DFT results

Crystal; Symmetry; System; Functional; Result
ZnBeGeO4; #62; temperature: 300; Boltzmann equation in PET-MAD, on a structure that the potential relaxed and DFT didn't; "relative coherence contribution to the lattice thermal conductivity at room temperature (BTE, machine-learned potential) 5 %; fraction of the scattering of heat-carrying phonons arising from four-phonon (4ph) processes at room temperature in a Boltzmann transport calculation with a machine learning interatomic potential (MLIP) 6 %; phonon mean-free-path at a normalised accumulated thermal conductivity of 0.5 at room temperature (Peierls–Boltzmann equation, ML interatomic potential) 31.8 nm"
CaBe2As2; #164; temperature: 300; Boltzmann equation in PET-MAD, on a structure that the potential relaxed and DFT didn't; "relative coherence contribution to the lattice thermal conductivity at room temperature (BTE, machine-learned potential) 0.0 %; fraction of the scattering of heat-carrying phonons arising from four-phonon (4ph) processes at room temperature in a Boltzmann transport calculation with a machine learning interatomic potential (MLIP) 14 %; phonon mean-free-path at a normalised accumulated thermal conductivity of 0.5 at room temperature (Peierls–Boltzmann equation, ML interatomic potential) 47.3 nm"
Y2Zn3P4; P63/mmc; temperature: 300; Boltzmann equation in PET-MAD, on a structure that the potential relaxed and DFT didn't; "relative coherence contribution to the lattice thermal conductivity at room temperature (BTE, machine-learned potential) 4 %; fraction of the scattering of heat-carrying phonons arising from four-phonon (4ph) processes at room temperature in a Boltzmann transport calculation with a machine learning interatomic potential (MLIP) 11 %; phonon mean-free-path at a normalised accumulated thermal conductivity of 0.5 at room temperature (Peierls–Boltzmann equation, ML interatomic potential) 15.9 nm"
LiBaLuO3; Cmcm; temperature: 300; Boltzmann equation in PET-MAD, on a structure that the potential relaxed and DFT didn't; "relative coherence contribution to the lattice thermal conductivity at room temperature (BTE, machine-learned potential) 7 %; fraction of the scattering of heat-carrying phonons arising from four-phonon (4ph) processes at room temperature in a Boltzmann transport calculation with a machine learning interatomic potential (MLIP) 8 %; phonon mean-free-path at a normalised accumulated thermal conductivity of 0.5 at room temperature (Peierls–Boltzmann equation, ML interatomic potential) 12.3 nm"
LuSF; #129; temperature: 300; Boltzmann equation in PET-MAD, on a structure that the potential relaxed and DFT didn't; "relative coherence contribution to the lattice thermal conductivity at room temperature (BTE, machine-learned potential) 5 %; fraction of the scattering of heat-carrying phonons arising from four-phonon (4ph) processes at room temperature in a Boltzmann transport calculation with a machine learning interatomic potential (MLIP) 6 %; phonon mean-free-path at a normalised accumulated thermal conductivity of 0.5 at room temperature (Peierls–Boltzmann equation, ML interatomic potential) 15.9 nm"
marcasite-type OsP2; Pnnm; temperature: 300, grain: 50; Boltzmann equation in PET-MAD, on a structure that the potential relaxed and DFT didn't; "relative coherence contribution to the lattice thermal conductivity at room temperature (BTE, machine-learned potential) 0.0 %; fraction of the scattering of heat-carrying phonons arising from four-phonon (4ph) processes at room temperature in a Boltzmann transport calculation with a machine learning interatomic potential (MLIP) 2 %; phonon mean-free-path at a normalised accumulated thermal conductivity of 0.5 at room temperature (Peierls–Boltzmann equation, ML interatomic potential) 174.9 nm; average lattice thermal conductivity at room temperature for a grain size of 50 nm (BTE, machine-learning potential) 11.85 W/(m K)"
rubidium uranate (Rb2UO4); #139; temperature: 300; Boltzmann equation in PET-OMat, on a structure that the potential relaxed and DFT didn't; "relative coherence contribution to the lattice thermal conductivity at room temperature (BTE, machine-learned potential) 7 %; fraction of the scattering of heat-carrying phonons arising from four-phonon (4ph) processes at room temperature in a Boltzmann transport calculation with a machine learning interatomic potential (MLIP) 18 %; phonon mean-free-path at a normalised accumulated thermal conductivity of 0.5 at room temperature (Peierls–Boltzmann equation, ML interatomic potential) 6.1 nm"
RbGaSnO4; P21/m; temperature: 300; Boltzmann equation in PET-MAD, on a structure that the potential relaxed and DFT didn't; "relative coherence contribution to the lattice thermal conductivity at room temperature (BTE, machine-learned potential) 10 %; fraction of the scattering of heat-carrying phonons arising from four-phonon (4ph) processes at room temperature in a Boltzmann transport calculation with a machine learning interatomic potential (MLIP) 5 %; phonon mean-free-path at a normalised accumulated thermal conductivity of 0.5 at room temperature (Peierls–Boltzmann equation, ML interatomic potential) 9.1 nm"
Cs2SiP2; Ibam; temperature: 300; Boltzmann equation in PET-MAD, on a structure that the potential relaxed and DFT didn't; "relative coherence contribution to the lattice thermal conductivity at room temperature (BTE, machine-learned potential) 3 %; fraction of the scattering of heat-carrying phonons arising from four-phonon (4ph) processes at room temperature in a Boltzmann transport calculation with a machine learning interatomic potential (MLIP) 14 %; phonon mean-free-path at a normalised accumulated thermal conductivity of 0.5 at room temperature (Peierls–Boltzmann equation, ML interatomic potential) 11.3 nm"
lithium metathiogermanate (Li2GeS3); #44; temperature: 300; Boltzmann equation in PET-MAD, on a structure that the potential relaxed and DFT didn't; "relative coherence contribution to the lattice thermal conductivity at room temperature (BTE, machine-learned potential) 1 %; fraction of the scattering of heat-carrying phonons arising from four-phonon (4ph) processes at room temperature in a Boltzmann transport calculation with a machine learning interatomic potential (MLIP) 15 %; phonon mean-free-path at a normalised accumulated thermal conductivity of 0.5 at room temperature (Peierls–Boltzmann equation, ML interatomic potential) 56.5 nm"
monoclinic NiP2; C2/c; temperature: 300; Boltzmann equation in PET-MAD, on a structure that the potential relaxed and DFT didn't; "relative coherence contribution to the lattice thermal conductivity at room temperature (BTE, machine-learned potential) 0.0 %; fraction of the scattering of heat-carrying phonons arising from four-phonon (4ph) processes at room temperature in a Boltzmann transport calculation with a machine learning interatomic potential (MLIP) 5 %; phonon mean-free-path at a normalised accumulated thermal conductivity of 0.5 at room temperature (Peierls–Boltzmann equation, ML interatomic potential) 125.2 nm"
LiScO2; I41/amd; temperature: 300; Boltzmann equation in PET-MAD, on a structure that the potential relaxed and DFT didn't; "relative coherence contribution to the lattice thermal conductivity at room temperature (BTE, machine-learned potential) 11 %; fraction of the scattering of heat-carrying phonons arising from four-phonon (4ph) processes at room temperature in a Boltzmann transport calculation with a machine learning interatomic potential (MLIP) 27 %; phonon mean-free-path at a normalised accumulated thermal conductivity of 0.5 at room temperature (Peierls–Boltzmann equation, ML interatomic potential) 27.0 nm"
NaLuO2; R-3m; temperature: 300; Boltzmann equation in PET-MAD, on a structure that the potential relaxed and DFT didn't; "relative coherence contribution to the lattice thermal conductivity at room temperature (BTE, machine-learned potential) 2 %; fraction of the scattering of heat-carrying phonons arising from four-phonon (4ph) processes at room temperature in a Boltzmann transport calculation with a machine learning interatomic potential (MLIP) 9 %; phonon mean-free-path at a normalised accumulated thermal conductivity of 0.5 at room temperature (Peierls–Boltzmann equation, ML interatomic potential) 31.7 nm"
Ca2AgReO6; #14; temperature: 300; Boltzmann equation in PET-MAD, on a structure that the potential relaxed and DFT didn't; "relative coherence contribution to the lattice thermal conductivity at room temperature (BTE, machine-learned potential) 31 %; fraction of the scattering of heat-carrying phonons arising from four-phonon (4ph) processes at room temperature in a Boltzmann transport calculation with a machine learning interatomic potential (MLIP) 11 %; phonon mean-free-path at a normalised accumulated thermal conductivity of 0.5 at room temperature (Peierls–Boltzmann equation, ML interatomic potential) 4.7 nm"
Na3CuSi4; #59; temperature: 300; Boltzmann equation in PET-MAD, on a structure that the potential relaxed and DFT didn't; "relative coherence contribution to the lattice thermal conductivity at room temperature (BTE, machine-learned potential) 17 %; fraction of the scattering of heat-carrying phonons arising from four-phonon (4ph) processes at room temperature in a Boltzmann transport calculation with a machine learning interatomic potential (MLIP) 13 %; phonon mean-free-path at a normalised accumulated thermal conductivity of 0.5 at room temperature (Peierls–Boltzmann equation, ML interatomic potential) 6.5 nm"
HgZn4O5; C2/c; temperature: 300; Boltzmann equation in PET-MAD, on a structure that the potential relaxed and DFT didn't; "relative coherence contribution to the lattice thermal conductivity at room temperature (BTE, machine-learned potential) 3 %; fraction of the scattering of heat-carrying phonons arising from four-phonon (4ph) processes at room temperature in a Boltzmann transport calculation with a machine learning interatomic potential (MLIP) 10 %; phonon mean-free-path at a normalised accumulated thermal conductivity of 0.5 at room temperature (Peierls–Boltzmann equation, ML interatomic potential) 29.4 nm"